First-principles data

| crystal | symmetry | case | theory | remark | result |
|---|---|---|---|---|---|
| gaseous AlH2(vinyl) | - | name: dihydrido(vinyl)aluminium | binary-encounter-Bethe (BEB) theory on G0W0 levels//ωB97X-D3(BJ) | not checked against measurements | electron impact energy at maximum σ_ion 64 eV |
| In_Si near the interface of an a-SiO2 layer on a-InGaZnO4 (model #2) | - | interface 1, depth 3.0 Å into a-SiO2, 4 oxygen neighbors | HISS | one site in one model; involves a charge at which the stack's own anions bond to each other; the same calculation in HSE06 missed its lab check | (+1/-1) charge transition level above the a-InGaZnO4 VBM 1.36 eV |
| an N vacancy near the interface of pseudomorphic Al0.5Ga0.5N on GaN(0001) | - | 1.5 Å into the Al0.5Ga0.5N from interface 2, the N face, (000-1), of GaN against Al0.5Ga0.5N, at a site bonded to 2 Al + 2 Ga | HSE06 hybrid DFT | one site in one model; this method missed its lab check | +3/+1 trap level above the GaN valence band edge 0.44 eV; trap level (+3/+1) below EC of GaN 2.78 eV; +3/+1 trap level above the Al0.5Ga0.5N valence band edge 0.81 eV; trap level (+3/+1) below EC of Al0.5Ga0.5N 3.34 eV; +1/0 trap level above the GaN valence band edge 3.19 eV; trap level (+1/0) below EC of GaN 0.02 eV |
| amorphous In-Zn oxide (In:Zn = 1:5) | - | O atom (bonded to 1 In and 3 Zn; 3.16 Å from the defect) at an O vacancy (charge 0; the missing O was bonded to 1 In and 3 Zn; nearest metals Zn at 1.6 Å, Zn at 2.1 Å, Zn at 2.3 Å, In at 2.6 Å and Zn at 3.3 Å) | LAK on r2SCAN geometries | such values missed their lab check; a learned potential made the glass; the sign means little, as η is near 1 | C_Q (e²qQ/h) of ¹⁷O 1.04 MHz |
| reaction IrCp(CO)2* → IrCp(CO)* + CO* on Ir(211) precovered with 7.7 CO per nm² | - | 1.82 nm² surface supercell | rev-vdW-DF2 | - | length of the breaking Ir-C bond in the transition state 2.42 Å; magnitude of the imaginary frequency at the transition state in the rigid-slab approximation 137 cm-1; net adsorbate charge at the transition state from Bader analysis -0.10 e; zero-point energy contribution to the forward activation barrier -0.02 eV |
| one Au atom on a free-standing trigonal-prismatic (1H) MoSe2 monolayer with two adjacent Se top-bottom pairs missing | - | - | rev-vdW-DF2 on r2SCAN+rVV10 geometries | the same calculation in r2SCAN+rVV10 missed its lab check | penetration transition-state energy vs. free atom -2.17 eV; ΔETS for passing through the sheet (ref. adatom on pristine sheet) -1.23 eV |
| argutite (GeO2) | - | silicon-on-germanium substitution complexed with a gallium-on-germanium substitution, charge 0, spin 1/2, about Cs symmetry, nucleus: Ge with 6 O at 1.83 to 2.05 Å, 2.05 Å from the atom with the most spin | HSE06 hybrid DFT | the isotropic part lacks core polarization | principal HFCC A(⁷³Ge), smallest in magnitude 4.10 MHz; intermediate-magnitude principal value of the ⁷³Ge hyperfine tensor 4.22 MHz; principal component of A(⁷³Ge) with the largest absolute value 4.65 MHz |
| single H trapped at an O vacancy in amorphous In–Ta–O with an In:Ta cation ratio of 5:1 | - | EF at the CBM, chemical potentials referenced to ½O2 and ½H2 | HISS | a learned potential made the glass; not checked against measurements; single trapped electrons weren't searched, and may be lower in hybrids; at some sites another trap is over 1 eV lower | formation energy spread (1σ) over sites at charge -1 0.68 eV |
| Al4Sb3As | P-43m, No. 215 | iron-on-aluminum substitution, alloy with an ordered atomic arrangement | r2SCAN+rVV10 with HSE06 band edges | this method missed its lab check on levels | zero-phonon line for hole capture in charge state -1 0.82 eV; Franck–Condon shift for hole capture at charge -1 0.06 eV; full width at half maximum of the emission band at room temperature for hole capture at charge -1 0.13 eV |
| amorphous indium zinc oxide with an atomic In:Zn ratio of 2:1 | - | O atom (neighbours Zn at 2.05 Å (which has 4 O), In at 2.06 Å (4 O), In at 2.16 Å (6 O), In at 2.24 Å (5 O)), undefected host, quenched structure no. 1, broadening width 1 eV, energies corrected to reproduce the experimental peak in ZnO | r2SCAN with a full core hole | such values missed their lab check; a learned potential made the glass | O K-edge absorption onset at a cross section of 0.25 Mb 531.50 eV; centre of gravity of the oxygen K-edge X-ray absorption spectrum over 528–548 eV 538.35 eV; 1st peak energy in O K-XANES (of 3 peaks) 532.9 eV; O K-edge absorption peak energy (2nd of 3 peaks) 534.9 eV; energy of the 3rd of 3 peaks in the O K-edge XAS spectrum 537.5 eV |
| hydroxylated monoclinic-phase ZrO2(-111) at 2.3 terminal OH, 2.3 bridging OH and 2.3 H2O per nm² | - | reaction O-H* + Si2Cl6 → O-Si(SiCl3)Cl2* + HCl (first ligand exchange; SiCl3 = trichlorosilyl), 1.33 nm² surface cell | r2SCAN+rVV10 | not checked against measurements; other bonds change too | reaction energy with reactants and products at infinite separation -0.76 eV; reaction energy from isolated reactants to adsorbed products (before desorption) -1.33 eV; desorption energy of the gaseous byproduct 0.57 eV |
| interstitial H in amorphous In-Ge oxide (In:Ge = 5:1) | - | - | r2SCAN meta-GGA | a learned potential made the glass; not checked against measurements; the RPA puts such levels lower in energy; some of its traps are shallow in r2SCAN, and may ionise in a larger cell | σ of ε(+1/-1) over sites 0.16 eV; site-to-site standard deviation of the +1/-1 thermodynamic transition level, allowing any energy-lowering hop in each charge state 0.16 eV |
| gas-phase ligand-exchange reaction Rh(C2H5)2Cl + Zn(C2H5)2 → Rh(C2H5)3 + Zn(C2H5)Cl | - | - | transition-state theory with Eckart tunneling on PW6B95-D3(BJ)//ωB97X-D3(BJ) | not checked against measurements; overstated, as the saddle lies below the reactants | log10(k∞/cm³ molecule⁻¹ s⁻¹) at 100 °C -9.7; log10(k∞/cm³ molecule⁻¹ s⁻¹) at 200 °C -10.6; log10(k∞/cm³ molecule⁻¹ s⁻¹) at 300 °C -11.6; log10(k∞/cm³ molecule⁻¹ s⁻¹) at 400 °C -12.4 |
| wurtzite AlN | P63mc | Ca on Al's site next to Sc on Al's site, charge +1, spin 1, about Cs symmetry, nucleus: N with 3 Al at 1.90 to 1.94 Å and 1 Ca at 2.22 Å, with the most spin, mean of 2 alike | r2SCAN on HSE06 geometries | in a test radical the isotropic part was over 25% off the all-electron value | isotropic ¹⁴N hfcc 21.1 MHz; ¹⁴N anisotropic hyperfine constant b (A∥ = a + 2b) 16.8 MHz |
| Cl* on Si-terminated Mo3Si(110) with O preadsorbed at a coverage of 5.9 nm⁻² | - | 1.35 nm² surface supercell | rev-vdW-DF2 | this method missed its lab check on clean surfaces | binding energy to the surface (negative if bound) -3.39 eV; change in adsorption energy relative to the clean surface (positive = weaker binding) -0.04 eV |
| Ge(110), with one H on each top Ge atom | - | etch step (*Ge)(*GeH)2Ge(NH2) + HF(g) → (*Ge)(*GeH)GeF(NH2) + *GeH2 (HF breaking the Ge-Ge chain bond), 1.36 nm² cell | HSE06-D3(BJ)//r2SCAN+rVV10 | not checked against measurements | reactant adsorption energy (negative if bound) -0.60 eV; reaction energy from separated reactants to product 0.89 eV; reaction energy at the most favourable site found (product relative to separated reactants) 0.73 eV |